First-principles data

Q: What does PBEsol give for the polar Pca2₁ phase of Hf0.75Zr0.25O2 with 3.12 cat.% Ge (stress-free, one quasi-random Hf23Zr8GeO64 cell) (remark: not checked against measurements)?
A: The bulk modulus (Voigt–Reuss–Hill average) is 207 GPa and the Hill-averaged shear modulus is 105 GPa.

Task: estimate the r2SCAN result for Ca migration by the vacancy mechanism in cubic Sc2O3 in Ia-3 (path: the lowest for long-range travel, on Sc's site, paired with a vacancy of Sc, charge -4) (remark: the pair may not be bound; a rival form or path lies close; not checked against measurements).
Answer: activation volume for migration (positive when the barrier increases with pressure) 0.7 Å3, lowest slope of migration energy vs. tensile biaxial strain in the (001) plane among hop orientations -86 meV/%, maximum ∂Em/∂ε_biax over orientations, (001) plane, tensile strain positive 54 meV/%, min. dE_m/dε over orientations (uniaxial stress ∥ [110], tensile ε > 0) -58 meV/% and highest change in migration barrier per unit tensile strain over all orientations, uniaxial stress along [110] 100 meV/%

Q: What does PBE0-D3(BJ)//ωB97X-D3(BJ) give for the reactant complex of the gas-phase protolysis Rh(NH2)Cl2 + NH3 → Rh(NH2)2Cl + HCl (triplet) (remark: not checked against measurements)?
A: The enthalpy relative to the separated reactants at 298 K is -155.5 kJ mol⁻¹.

Q: What does LAK on r²SCAN geometries give for a Zn atom (bonded to 4 O; 3.69 Å from the defect) at an O vacancy (charge 0; the missing O was bonded to 1 In and 3 Zn; nearest metals In at 1.4 Å, Zn at 1.9 Å, Zn at 2.0 Å, Zn at 2.2 Å and Zn at 3.2 Å) in a-InGaZnO (In:Ga:Zn = 2:1:3) (remark: such values missed their lab check; a learned potential made the glass)?
A: The electric quadrupole interaction constant C_Q(⁶⁷Zn) is 26.1 MHz.

Task: estimate the r2SCAN result for a Ga atom (bonded to 5 O; to 4 O without the defect; 3.50 Å from the defect) at an O vacancy holding two H (charge 0; as two H on metals; the missing O was bonded to 3 Ga; nearest metals Ga at 1.7 Å, Ga at 1.9 Å, Ga at 2.1 Å, Zn at 2.9 Å and Ga at 3.0 Å) in amorphous Ga-Zn-O with Ga:Zn = 5:1 (remark: not checked against measurements; a learned potential made the glass; with the core hole its sign may differ).
Answer: Ga 1s BE shift (initial state only) vs. mean Ga BE of the defect-free film -0.04 eV and change in the atom's initial-state Ga 1s binding energy on introducing the defect -0.04 eV

Task: estimate the r2SCAN result for an O atom (bonded to 3 In; 3.99 Å from the defect) at interstitial H (charge +1; as a hydroxyl; nearest metals Ga at 2.4 Å, In at 2.8 Å, Ga at 2.8 Å, In at 3.0 Å and Ga at 3.1 Å) in amorphous In-Ga-O with In:Ga = 1:2 (remark: such values missed their lab check; a learned potential made the glass).
Answer: ¹⁷O quadrupole coupling C_Q (eQV_zz/h) 5.50 MHz and asymmetry ηQ of the quadrupole coupling tensor 0.62

Q: What does r²SCAN+rVV10 give for the reaction O(surface) + 1/2 S2(g) → S(surface) + 1/2 O2(g) on initially bare α-MoO3(010), after replacing 5.4 O per nm² by S (1.29 nm² cell) (remark: not checked against measurements; the slab may be too thin)?
A: The coverage-averaged reaction energy, 0 → this coverage is 1.54 eV.

Q: What does LAK on r²SCAN geometries give for an In atom (bonded to 5 O; 3.05 Å from the defect) at an O vacancy (charge 0; the missing O was bonded to 3 In and 1 Zn; nearest metals Zn at 1.6 Å, In at 2.0 Å, In at 2.0 Å, In at 2.9 Å and In at 3.1 Å) in amorphous In-Zn-O with In:Zn = 1:1 (remark: such values missed their lab check, which had only other elements; a learned potential made the glass)?
A: The QCC C_Q for In-115 is -88 MHz.